Calculated properties

formula & symmetry & case & theory & remark & result \\
\hline
monoclinic Mo3Nb6Ru & P21/m, monoclinic & - & r2SCAN+rVV10 & - & formation energy -0.2 eV per atom \\
CuCr2O4 & I41/amd & gap: own, wavelength: 220, period: 114, width: 34, height: 171 & r2SCAN+U, with independent particles & - & n_film(220 nm) 2.69; imaginary refractive index k of the film at 220 nm 0.98 \\
tetragonal BeSe4Zn3 & I-42m, tetragonal & - & r²SCAN & - & modulus of rigidity 35 GPa; tensile modulus 90 GPa \\
orthorhombic PS2Sc3 & Immm, orthorhombic & - & anisotropic Eliashberg theory in r2SCAN & - & Tc (anisotropic Eliashberg, r2SCAN, any SOC correction included) 0.2 K \\
tetragonal GeHf3O8 & I-42m, tetragonal & - & r²SCAN & - & net spin moment 0.0 Bohr magnetons per atom \\
orthorhombic Cu2KSe4Ta(010) & Ama2, orthorhombic & - & r2SCAN+rVV10 & - & IP 4.6 eV \\
cubic CN3Ta4 & Pm-3m, cubic & - & r2SCAN, from the optical spectrum & - & plasma frequency ωp of the free electrons 9.65 eV \\
rhombohedral Ir2PtSc4 & R-3m, rhombohedral & - & r²SCAN & - & volume 19 Å3/atom \\
hexagonal Bi2Ge2Te5 & - & - & the RPA on parting layers (on PBEsol's orbitals, with r2SCAN+D4's spacing and relaxation) & - & exfoliation energy per unit area at the RPA level 16.0 meV/Å^2 \\
monoclinic Bi5Na4Sn2 & P2/m, monoclinic & - & r2SCAN+rVV10, with independent particles & - & imaginary refractive index k of the film at 193 nm 1.75; n_film(193 nm) 1.08 \\
rhombohedral Al13Fe3 & R3c, rhombohedral & - & r²SCAN & - & bulk modulus 127 GPa \\
Cr4SiSe8 & F-43m & - & r2SCAN+U & - & modulus of rigidity 29 GPa; tensile modulus 74 GPa \\
orthorhombic HgLiO4V & Cmcm, orthorhombic & - & r2SCAN+rVV10 & - & volume 13 Å3/atom \\
monoclinic Co2In3Sn2Zr4 & P2/m, monoclinic & - & r²SCAN & - & modulus of rigidity 57 GPa; tensile modulus 143 GPa \\
monoclinic CrPS2Se2 & C2/m, monoclinic & - & r2SCAN+rVV10 & without scattering by spins & lattice contribution to the thermal conductivity along a at room temperature (Boltzmann transport, r2SCAN functional) 8.02 W/m-K; lattice contribution to the thermal conductivity along b at room temperature (Boltzmann transport, r2SCAN meta-GGA) 5.95 W/m-K; r2SCAN BTE lattice thermal conductivity along c at room temperature 1.24 W/m-K; r2SCAN-BTE orientationally averaged lattice thermal conductivity at room temperature in the isotopically pure limit 5.19 W/m-K; maximum directional lattice thermal conductivity at room temperature from the Boltzmann transport equation with r2SCAN 8.03 W/m-K \\
orthorhombic AgInMg2S4 & Pmn21, orthorhombic & - & r2SCAN+rVV10 & - & net spin moment 0.0 Bohr magnetons per atom \\
orthorhombic Cd3LaRh & Pnma, orthorhombic & spin-orbit: if heavy & anisotropic Eliashberg theory in r2SCAN & - & Tc (anisotropic Eliashberg, r2SCAN, any SOC correction included) 1.4 K \\
In5Sn2Bi5 & C2/m & - & r2SCAN+rVV10 & - & width of the photon-energy range with indefinite permittivity 0.00 eV; C* 1; color coordinate L* 91; CIELAB a* 1; b* 1; minimum plasma energy over polarizations 5.46 eV \\
kesterite Ag2GeS4Zn & I-4, tetragonal & - & r²SCAN & without LO-TO splitting & ω_max(Γ) 373 1/cm \\
hexagonal PSbSr2Zn(11-20) & P-6m2, hexagonal & - & r²SCAN & - & specific surface energy 0.2 J m-2 \\
orthorhombic InLa3Te2 & Immm, orthorhombic & - & r²SCAN & - & formation energy -1.4 eV per atom \\
monoclinic Ba8In8O19 & Cm, monoclinic & - & r2SCAN, averaged at 300 K, over all directions & - & avg. mh* 8.63 m₀ \\
orthorhombic Ba2CoCu2O7Y & Pmmm, orthorhombic & - & r²SCAN & - & modulus of rigidity 61 GPa; tensile modulus 157 GPa \\
Dy2VO5 & Pnma & gap: own, wavelength: 589, thickness: 50 & r2SCAN+U with independent particles and r2SCAN+U's gap & - & polarization anisotropy of the absorption onset 0.02 eV; abs. coeff. (589 nm) 0.00 per μm; maximum theoretical power conversion efficiency (PCE) of a solar absorber layer 50 nm thick 2.2 %; electronic contribution to the relative permittivity at the independent-particle level 4.46 \\